Calculated properties

trigonal ScTa6Nb2 [P-3m1], +1% uniaxial strain along [11-20] by r²SCAN -> mean transverse strain -0.383 %
La5Ag4Sn [P4/mmm] by GGA-PBEsol -> energy of formation -0.34 eV per atom
gamma-TiCu [P4/nmm], +0.75% shear strain between [110] and [001] by DFT-LDA -> density of states within about 0.2 eV of the Fermi level 0.621 states/eV per atom, mean Fermi velocity 3.835 10⁵ m/s
wurtzite AlN [P63mc] by r²SCAN -> computed band gap 4.88 eV [experimental value: band gap = 6.2 eV (2H, 300 K)]
rhombohedral TiCrC [R3m] by GGA-PBEsol -> density of states within about 0.4 eV of the Fermi level 0.908 states/eV per atom
trigonal AsS2 [P-3m1] by GGA-PBEsol -> density of states within about 0.2 eV of the Fermi level 0.444 states/eV per atom
trigonal Eu2MnH6 [P-3m1] by r²SCAN (remark: doubtful: it relaxed to a cell whose proportions differ from the given one's by over 8%) -> volume 11.1 Å³ per atom
monoclinic Co2Cu5Ni5 [C2/m], +1.5% biaxial strain in the (001) plane by HSE -> computed band gap 0.00 eV
orthorhombic W3MoSi2 [Fmm2], +1% uniaxial strain along [100] by r²SCAN -> volume 14.5 Å³ per atom
PtSbSe [Pmn21] by r²SCAN -> bulk modulus 108 GPa
tetragonal Mg5Zr4 [I4/mmm] by GGA-PBEsol -> density of states within about 0.2 eV of the Fermi level 0.740 states/eV per atom, shear modulus (Hill average) 31.42 GPa, Young's modulus (Hill average) 80.12 GPa, elastic constant C11 98.09 GPa, elastic constant C12 24.84 GPa, elastic constant C13 52.94 GPa
In5GaP6 [P3m1] by PET-OMat-S (machine-learned potential) -> elastic constant C44 28.18 GPa, Poisson's ratio (Hill average) 0.269, Vickers hardness (empirical estimate) 4.946 GPa, longitudinal speed of sound in a polycrystal 4.798 km/s, transverse speed of sound in a polycrystal 2.699 km/s, elastic Debye temperature 303.6 K
hexagonal MnNi6Hg [P-6m2], on the lattice of MnNi6Zn by GGA-PBEsol -> net moment 0.70 μB per atom
tetragonal MnIr8 [I4/mmm] by PET-OMat-S (machine-learned potential) -> bulk modulus 266 GPa
tetragonal WAu4 [I4/m] by HSE -> volume 16.9 Å³ per atom
triclinic MgLiCuSnSTe3 [P1] by LMBJ -> computed band gap 0.97 eV